Formula	Symmetry	expt.	Functional	Result
Mn2InTaO6	R3	-	r²SCAN+U shifted to the HSE06 gap	n(0) 2.06; high-frequency relative permittivity 4.26; real part of the complex refractive index at 589 nm 2.12; long-wavelength refractive-index anisotropy 0.045; birefringence at 589 nm 0.050; Abbe number Vd 27
C1 Cs1 O5 Pu1	#194	-	r²SCAN shifted to the HSE06 gap	n(0) 1.68; high-frequency relative permittivity 2.82; real part of the complex refractive index at 589 nm 1.70; long-wavelength refractive-index anisotropy 0.149; birefringence at 589 nm 0.155; Abbe number Vd 65
Br8 Fe2 K1 Ni1	#1	-	r²SCAN+U+rVV10 shifted to the HSE06 gap	n(0) 2.00; high-frequency relative permittivity 3.99; real part of the complex refractive index at 589 nm 2.13; long-wavelength refractive-index anisotropy 0.041; birefringence at 589 nm 0.054; energy at which direct absorption first reaches 1 per micrometre 1.66 eV
Fe1 Na3 O3	#9	-	r²SCAN+U shifted to the HSE06 gap	n(0) 1.73; high-frequency relative permittivity 2.98; real part of the complex refractive index at 589 nm 1.78; long-wavelength refractive-index anisotropy 0.021; birefringence at 589 nm 0.024; Abbe number Vd 20
Bi5 Cu1 S8	#216	-	r²SCAN shifted to the HSE06 gap with spin–orbit coupling	n(0) 3.53; high-frequency relative permittivity 12.4; real part of the complex refractive index at 589 nm 3.98; energy at which direct absorption first reaches 1 per micrometre 1.60 eV; calculated optical absorption onset relative to Eg 0.19 eV; energy at which direct absorption first reaches 10 per micrometre 1.66 eV
skutterudite Sn3Ir2Te3	#148	-	r²SCAN+rVV10 shifted to the HSE06 gap	n(0) 3.84; high-frequency relative permittivity 14.7; real part of the complex refractive index at 589 nm 4.93; long-wavelength refractive-index anisotropy 0.005; birefringence at 589 nm 0.034; energy at which direct absorption first reaches 1 per micrometre 1.25 eV
MnFeS2	P-4m2	-	r²SCAN+rVV10 shifted to the HSE06 gap	n(0) 2.53; high-frequency relative permittivity 6.41; real part of the complex refractive index at 589 nm 2.73; long-wavelength refractive-index anisotropy 0.485; birefringence at 589 nm 0.625; energy at which direct absorption first reaches 1 per micrometre 2.77 eV
H1 I2 Tb1	#160	-	r²SCAN+rVV10 shifted to the HSE06 gap	n(0) 2.32; high-frequency relative permittivity 5.40; real part of the complex refractive index at 589 nm 2.43; long-wavelength refractive-index anisotropy 0.025; birefringence at 589 nm 0.040; Abbe number Vd 16
Li2HgBr4	I-4	-	r²SCAN+rVV10 shifted to the HSE06 gap	n(0) 1.88; high-frequency relative permittivity 3.53; real part of the complex refractive index at 589 nm 1.95; long-wavelength refractive-index anisotropy 0.004; birefringence at 589 nm 0.003; Abbe number Vd 17
Co4 In1 O8	#8	-	r²SCAN+U shifted to the HSE06 gap	n(0) 2.45; high-frequency relative permittivity 6.02; real part of the complex refractive index at 589 nm 2.77; energy at which direct absorption first reaches 1 per micrometre 2.23 eV; calculated optical absorption onset relative to Eg 0.24 eV; energy at which direct absorption first reaches 10 per micrometre 2.49 eV
Co5 Nb4 Sb5	#82	-	r²SCAN shifted to the HSE06 gap	n(0) 4.22; high-frequency relative permittivity 17.8; real part of the complex refractive index at 589 nm 5.99; long-wavelength refractive-index anisotropy 0.015; birefringence at 589 nm 0.094; energy at which direct absorption first reaches 1 per micrometre 1.86 eV
KSn2Br5	I4/mcm	-	r²SCAN+rVV10 shifted to the HSE06 gap	n(0) 2.24; high-frequency relative permittivity 5.02; real part of the complex refractive index at 589 nm 2.38; long-wavelength refractive-index anisotropy 0.081; birefringence at 589 nm 0.123; Abbe number Vd 11
Sr4N2S	Cmcm	-	r²SCAN shifted to the HSE06 gap	n(0) 2.38; high-frequency relative permittivity 5.69; real part of the complex refractive index at 589 nm 2.80; long-wavelength refractive-index anisotropy 0.134; birefringence at 589 nm 0.453; energy at which direct absorption first reaches 1 per micrometre 1.66 eV
Bi1 Cr2 Fe1 O8	#12	-	r²SCAN+U shifted to the HSE06 gap	n(0) 2.69; high-frequency relative permittivity 7.24; real part of the complex refractive index at 589 nm 2.98; long-wavelength refractive-index anisotropy 0.668; birefringence at 589 nm 0.750; energy at which direct absorption first reaches 1 per micrometre 1.73 eV
C8H12BiCu2I5N4	#2	-	r²SCAN+rVV10 shifted to the HSE06 gap	n(0) 2.03; high-frequency relative permittivity 4.14; real part of the complex refractive index at 589 nm 2.14; long-wavelength refractive-index anisotropy 0.076; birefringence at 589 nm 0.121; Abbe number Vd 12
Gd6 O12 W1	#148	-	r²SCAN shifted to the HSE06 gap	n(0) 2.07; high-frequency relative permittivity 4.28; real part of the complex refractive index at 589 nm 2.12; long-wavelength refractive-index anisotropy 0.039; birefringence at 589 nm 0.041; Abbe number Vd 31
Ag1 Sb1 Sr1	#194	-	r²SCAN+rVV10 shifted to the HSE06 gap	n(0) 3.49; high-frequency relative permittivity 12.2; real part of the complex refractive index at 589 nm 4.45; long-wavelength refractive-index anisotropy 0.534; birefringence at 589 nm 0.230; energy at which direct absorption first reaches 1 per micrometre 1.02 eV
Pb3ZrF10	Cmcm	-	r²SCAN shifted to the HSE06 gap	n(0) 1.78; high-frequency relative permittivity 3.16; real part of the complex refractive index at 589 nm 1.80; long-wavelength refractive-index anisotropy 0.021; birefringence at 589 nm 0.022; Abbe number Vd 44
Pb(O2)Br2	C2/m	-	r²SCAN+rVV10 shifted to the HSE06 gap	n(0) 1.93; high-frequency relative permittivity 3.72; real part of the complex refractive index at 589 nm 1.99; long-wavelength refractive-index anisotropy 0.130; birefringence at 589 nm 0.142; Abbe number Vd 20
kolbeckite (ScPO4·2H2O)	-	refractive index = 1.59 (kolbeckite, at 589 nm)	r²SCAN shifted to the HSE06 gap	n(0) 1.58; high-frequency relative permittivity 2.50; real part of the complex refractive index at 589 nm 1.59; long-wavelength refractive-index anisotropy 0.031; birefringence at 589 nm 0.032; Abbe number Vd 61
Bi1 Ca1 Cl1 O2	#11	-	r²SCAN shifted to the HSE06 gap	n(0) 1.96; high-frequency relative permittivity 3.82; real part of the complex refractive index at 589 nm 2.00; long-wavelength refractive-index anisotropy 0.094; birefringence at 589 nm 0.102; Abbe number Vd 27
BeB2C2	Pmmn	-	r²SCAN shifted to the HSE06 gap	n(0) 2.72; high-frequency relative permittivity 7.42; real part of the complex refractive index at 589 nm 3.23; long-wavelength refractive-index anisotropy 0.448; birefringence at 589 nm 1.008; energy at which direct absorption first reaches 1 per micrometre 2.00 eV
Li6PuO6	R-3m	-	r²SCAN shifted to the HSE06 gap	n(0) 1.82; high-frequency relative permittivity 3.31; real part of the complex refractive index at 589 nm 1.86; long-wavelength refractive-index anisotropy 0.099; birefringence at 589 nm 0.111; Abbe number Vd 25
C8H12F6N3P	P-1	-	r²SCAN+rVV10 shifted to the HSE06 gap	n(0) 1.55; high-frequency relative permittivity 2.42; real part of the complex refractive index at 589 nm 1.57; long-wavelength refractive-index anisotropy 0.092; birefringence at 589 nm 0.099; Abbe number Vd 52
C15H8F2O	#31	-	r²SCAN+rVV10 shifted to the HSE06 gap	n(0) 1.82; high-frequency relative permittivity 3.31; real part of the complex refractive index at 589 nm 1.90; long-wavelength refractive-index anisotropy 0.501; birefringence at 589 nm 0.614; Abbe number Vd 14
C15H9F5N2O3	#2	-	r²SCAN+rVV10 shifted to the HSE06 gap	n(0) 1.76; high-frequency relative permittivity 3.09; real part of the complex refractive index at 589 nm 1.82; long-wavelength refractive-index anisotropy 0.284; birefringence at 589 nm 0.354; Abbe number Vd 15
Cu2 O4 Ra1	#88	-	r²SCAN shifted to the HSE06 gap	n(0) 2.59; high-frequency relative permittivity 6.71; real part of the complex refractive index at 589 nm 3.33; long-wavelength refractive-index anisotropy 0.539; birefringence at 589 nm 0.858; energy at which direct absorption first reaches 1 per micrometre 2.15 eV
C22H28N6O8Zn	#2	-	r²SCAN+rVV10 shifted to the HSE06 gap	n(0) 1.78; high-frequency relative permittivity 3.17; real part of the complex refractive index at 589 nm 1.84; long-wavelength refractive-index anisotropy 0.418; birefringence at 589 nm 0.512; Abbe number Vd 16
Ge1 K1 O5 P1	#33	refractive index = 1.6585 (at 589 nm, least principal value)	r²SCAN shifted to the HSE06 gap	n(0) 1.65; high-frequency relative permittivity 2.73; real part of the complex refractive index at 589 nm 1.67; long-wavelength refractive-index anisotropy 0.004; birefringence at 589 nm 0.005; Abbe number Vd 69
CsAg2GaF6	R-3	-	r²SCAN shifted to the HSE06 gap	n(0) 1.55; high-frequency relative permittivity 2.41; real part of the complex refractive index at 589 nm 1.56; long-wavelength refractive-index anisotropy 0.010; birefringence at 589 nm 0.011; Abbe number Vd 62
Cs2Li3GaS4	Ibam	-	r²SCAN shifted to the HSE06 gap	n(0) 1.98; high-frequency relative permittivity 3.93; real part of the complex refractive index at 589 nm 2.04; long-wavelength refractive-index anisotropy 0.020; birefringence at 589 nm 0.022; Abbe number Vd 24
As1 Cr1 O6 V1	#102	-	r²SCAN+U shifted to the HSE06 gap	n(0) 2.35; high-frequency relative permittivity 5.54; real part of the complex refractive index at 589 nm 2.51; long-wavelength refractive-index anisotropy 0.112; birefringence at 589 nm 0.073; energy at which direct absorption first reaches 1 per micrometre 2.55 eV